Calculated properties

Q: What does r²SCAN+rVV10, harmonic give for tetragonal TmScRh2Te2 [I-42d, no. 122]?
A: The lowest phonon among the waves that double the cell (negative if imaginary) by r2SCAN is 61 cm⁻¹, the highest phonon at Γ without the LO shift by r2SCAN is 238 cm⁻¹, the lowest optical phonon at Γ (negative if imaginary) by r2SCAN is 95 cm⁻¹, the mean phonon frequency by r2SCAN is 148 cm⁻¹, the zero-point energy by r2SCAN is 27.6 meV per atom and the ratio of the lowest phonon gap's upper edge to its lower (1 if there is no gap) by r2SCAN is 1.14.